La2Rh4CuGa3 [#115] | r²SCAN | n(La 5d) per atom summed over filled states: 1.9 | EF-referenced center of mass of the occupied La 5d partial DOS: -2.66 eV | n(La 4f) per atom summed over filled states: 0.2 | EF-referenced center of mass of the occupied La 4f partial DOS: -1.78 eV | n(Rh 4d) per atom summed over filled states: 8.4 | EF-referenced center of mass of the occupied Rh 4d partial DOS: -2.32 eV
C2H7N3S [#14] | r2SCAN+rVV10 | n(S 3p) per atom summed over filled states: 4.5 | mean energy of the filled sulfur 3p states measured from the valence band edge: -1.25 eV
La3Ag4Sn2Ge2 [#71] | r²SCAN | n(Ge 4p) per atom summed over filled states: 3.0 | EF-referenced center of mass of the occupied Ge 4p partial DOS: -2.27 eV
La6Co2Ge [Immm] | r²SCAN | n(Ge 4s) per atom summed over filled states: 1.4 | EF-referenced center of mass of the occupied Ge 4s partial DOS: -8.07 eV | n(Ge 4p) per atom summed over filled states: 2.9 | EF-referenced center of mass of the occupied Ge 4p partial DOS: -1.98 eV
luzonite-type InGa3P4 [P-43m] | r²SCAN | n(In 5s) per atom summed over filled states: 1.0 | mean energy of the filled indium 5s states measured from the valence band edge: -6.08 eV | n(In 5p) per atom summed over filled states: 1.7 | n(Ga 4s) per atom summed over filled states: 1.0 | mean energy of the filled gallium 4s states measured from the valence band edge: -7.16 eV | n(Ga 4p) per atom summed over filled states: 1.8
ThRu3B2 [#191] | r²SCAN | n(Th 6d) per atom summed over filled states: 2.5 | EF-referenced center of mass of the occupied Th 6d partial DOS: -2.87 eV | n(Th 5f) per atom summed over filled states: 0.7 | EF-referenced center of mass of the occupied Th 5f partial DOS: -1.66 eV | n(Ru 4d) per atom summed over filled states: 7.2 | EF-referenced center of mass of the occupied Ru 4d partial DOS: -2.57 eV
VNi12Sn3 [#123] | r²SCAN | n(Sn 5p) per atom summed over filled states: 3.0 | EF-referenced center of mass of the occupied Sn 5p partial DOS: -4.76 eV
RbNaIn2I8 [P-3] | r2SCAN+rVV10 | n(Rb 4p) per atom summed over filled states: 6.0 | mean energy of the filled rubidium 4p states measured from the valence band edge: -10.31 eV | n(In 5s) per atom summed over filled states: 1.0 | mean energy of the filled indium 5s states measured from the valence band edge: -5.60 eV | n(In 5p) per atom summed over filled states: 1.6 | n(I 5p) per atom summed over filled states: 5.3
Ca2Ag3AuGa4 [#115] | r²SCAN | n(Ga 4p) per atom summed over filled states: 2.6 | EF-referenced center of mass of the occupied Ga 4p partial DOS: -2.74 eV
La3Ir2Ga3 [#12] | r²SCAN | n(La 5d) per atom summed over filled states: 2.1 | EF-referenced center of mass of the occupied La 5d partial DOS: -2.52 eV | n(La 4f) per atom summed over filled states: 0.2 | EF-referenced center of mass of the occupied La 4f partial DOS: -1.80 eV | n(Ir 5d) per atom summed over filled states: 8.0 | EF-referenced center of mass of the occupied Ir 5d partial DOS: -2.90 eV
Mg5BiSb2 [#71] | r2SCAN+rVV10 | n(Sb 5p) per atom summed over filled states: 4.8 | EF-referenced center of mass of the occupied Sb 5p partial DOS: -2.64 eV
Ba3LaInS6 [#167] | r2SCAN+rVV10 | n(Ba 5p) per atom summed over filled states: 6.0 | mean energy of the filled barium 5p states measured from the valence band edge: -11.73 eV | n(La 5d) per atom summed over filled states: 1.8 | n(La 4f) per atom summed over filled states: 0.2 | mean energy of the filled lanthanum 4f states measured from the valence band edge: -0.88 eV | n(In 5s) per atom summed over filled states: 0.9
La2Au4Ga3Bi [#115] | r²SCAN | n(La 5d) per atom summed over filled states: 2.0 | EF-referenced center of mass of the occupied La 5d partial DOS: -2.46 eV | n(La 4f) per atom summed over filled states: 0.2 | EF-referenced center of mass of the occupied La 4f partial DOS: -1.88 eV | n(Au 5d) per atom summed over filled states: 9.5 | EF-referenced center of mass of the occupied Au 5d partial DOS: -5.04 eV
Nb2VGe2 [P4/mbm] | r²SCAN | n(Nb 4d) per atom summed over filled states: 4.5 | EF-referenced center of mass of the occupied Nb 4d partial DOS: -2.80 eV | n(V 3d) per atom summed over filled states: 3.9 | EF-referenced center of mass of the occupied V 3d partial DOS: -1.86 eV | n(Ge 4s) per atom summed over filled states: 1.2 | EF-referenced center of mass of the occupied Ge 4s partial DOS: -10.09 eV
K3PaGe2O8 [#164] | r²SCAN | n(Ge 4s) per atom summed over filled states: 0.6 | mean energy of the filled germanium 4s states measured from the valence band edge: -7.49 eV | n(Ge 4p) per atom summed over filled states: 1.0 | mean energy of the filled germanium 4p states measured from the valence band edge: -3.84 eV | n(O 2p) per atom summed over filled states: 4.9 | mean energy of the filled oxygen 2p states measured from the valence band edge: -2.43 eV
Tl3NpI8 [#21] | r2SCAN+U | n(I 5p) per atom summed over filled states: 5.2 | EF-referenced center of mass of the occupied I 5p partial DOS: -1.69 eV
NaPtCd2 [#225] | r²SCAN | n(Pt 5d) per atom summed over filled states: 9.4 | EF-referenced center of mass of the occupied Pt 5d partial DOS: -2.77 eV | n(Cd 4d) per atom summed over filled states: 10 | EF-referenced center of mass of the occupied Cd 4d partial DOS: -9.08 eV
Sr3Ca2(PO4)3F [#1] | r²SCAN | n(P 3p) per atom summed over filled states: 1.0 | mean energy of the filled phosphorus 3p states measured from the valence band edge: -4.53 eV | n(O 2p) per atom summed over filled states: 5.1 | mean energy of the filled oxygen 2p states measured from the valence band edge: -2.21 eV | n(F 2p) per atom summed over filled states: 5.8 | mean energy of the filled fluorine 2p states measured from the valence band edge: -2.53 eV
Y2AlGe3 [#62] | r²SCAN | n(Y 4d) per atom summed over filled states: 2.1 | EF-referenced center of mass of the occupied Y 4d partial DOS: -2.78 eV | n(Al 3p) per atom summed over filled states: 2.0 | EF-referenced center of mass of the occupied Al 3p partial DOS: -4.80 eV | n(Ge 4s) per atom summed over filled states: 1.3 | EF-referenced center of mass of the occupied Ge 4s partial DOS: -8.94 eV
NaTl3Th2Se6 [#12] | r2SCAN+rVV10 | n(Tl 6s) per atom summed over filled states: 1.9 | mean energy of the filled thallium 6s states measured from the valence band edge: -4.47 eV | n(Tl 6p) per atom summed over filled states: 0.9 | n(Th 6d) per atom summed over filled states: 2.3 | n(Th 5f) per atom summed over filled states: 0.6 | mean energy of the filled thorium 5f states measured from the valence band edge: -1.56 eV
Ta3B2As [#194] | r²SCAN | n(Ta 5d) per atom summed over filled states: 3.9 | EF-referenced center of mass of the occupied Ta 5d partial DOS: -3.39 eV | n(B 2p) per atom summed over filled states: 2.6 | EF-referenced center of mass of the occupied B 2p partial DOS: -3.29 eV | n(As 4s) per atom summed over filled states: 1.5 | EF-referenced center of mass of the occupied As 4s partial DOS: -11.94 eV
YZnPO [#129] | r²SCAN | n(Y 4d) per atom summed over filled states: 1.4 | mean energy of the filled yttrium 4d states measured from the valence band edge: -4.33 eV | n(Zn 3d) per atom summed over filled states: 10 | mean energy of the filled zinc 3d states measured from the valence band edge: -7.40 eV | n(P 3p) per atom summed over filled states: 4.5 | mean energy of the filled phosphorus 3p states measured from the valence band edge: -2.69 eV
La2ScSb2 [#127] | r2SCAN+rVV10 | n(Sb 5s) per atom summed over filled states: 1.5 | EF-referenced center of mass of the occupied Sb 5s partial DOS: -9.57 eV | n(Sb 5p) per atom summed over filled states: 3.7 | EF-referenced center of mass of the occupied Sb 5p partial DOS: -2.88 eV
Sr2Pd4InAs3 [#115] | r²SCAN | n(Pd 4d) per atom summed over filled states: 9.4 | EF-referenced center of mass of the occupied Pd 4d partial DOS: -3.24 eV | n(In 5s) per atom summed over filled states: 1.3 | EF-referenced center of mass of the occupied In 5s partial DOS: -5.71 eV | n(In 5p) per atom summed over filled states: 2.1 | n(As 4s) per atom summed over filled states: 1.7
Sr2NbWN5 [#36] | r²SCAN | n(Nb 4d) per atom summed over filled states: 3.0 | mean energy of the filled niobium 4d states measured from the valence band edge: -2.71 eV | n(W 5d) per atom summed over filled states: 3.5 | mean energy of the filled tungsten 5d states measured from the valence band edge: -3.96 eV | n(N 2p) per atom summed over filled states: 4.2 | mean energy of the filled nitrogen 2p states measured from the valence band edge: -2.16 eV
UTe2Cl2 [#12] | r2SCAN+rVV10 | n(U 6d) per atom summed over filled states: 2.2 | n(U 5f) per atom summed over filled states: 2.9 | mean energy of the filled uranium 5f states measured from the valence band edge: -0.67 eV | n(Te 5s) per atom summed over filled states: 1.8 | mean energy of the filled tellurium 5s states measured from the valence band edge: -10.82 eV | n(Te 5p) per atom summed over filled states: 4.1
SrBi4Cu3O12 [#204] | r2SCAN+U | n(O 2p) per atom summed over filled states: 5.0 | EF-referenced center of mass of the occupied O 2p partial DOS: -3.66 eV
PbNp(PO4)2 [#148] | r2SCAN+U | n(Pb 6s) per atom summed over filled states: 2.0 | mean energy of the filled lead 6s states measured from the valence band edge: -5.80 eV | n(Pb 6p) per atom summed over filled states: 0.7 | mean energy of the filled lead 6p states measured from the valence band edge: -3.37 eV | n(Np 6d) per atom summed over filled states: 1.3 | mean energy of the filled neptunium 6d states measured from the valence band edge: -4.53 eV
CoIr5 [Cmmm] | r²SCAN | n(Co 3d) per atom summed over filled states: 7.6 | EF-referenced center of mass of the occupied Co 3d partial DOS: -2.79 eV | n(Ir 5d) per atom summed over filled states: 7.9 | EF-referenced center of mass of the occupied Ir 5d partial DOS: -3.85 eV
C13H13N3O [Pc] | r2SCAN+rVV10 | n(C 2p) per atom summed over filled states: 2.8 | mean energy of the filled carbon 2p states measured from the valence band edge: -5.22 eV | n(H 1s) per atom summed over filled states: 0.7 | mean energy of the filled hydrogen 1s states measured from the valence band edge: -6.25 eV | n(O 2p) per atom summed over filled states: 4.7 | mean energy of the filled oxygen 2p states measured from the valence band edge: -3.42 eV
ScHfRhZn [#99] | r²SCAN | n(Zn 3d) per atom summed over filled states: 9.9 | EF-referenced center of mass of the occupied Zn 3d partial DOS: -7.33 eV
Rb2AlPu3O12 [#12] | r2SCAN+U | n(Rb 4p) per atom summed over filled states: 6.0 | mean energy of the filled rubidium 4p states measured from the valence band edge: -9.52 eV | n(Al 3p) per atom summed over filled states: 0.6 | mean energy of the filled aluminum 3p states measured from the valence band edge: -4.48 eV | n(Pu 6d) per atom summed over filled states: 1.6 | mean energy of the filled plutonium 6d states measured from the valence band edge: -3.51 eV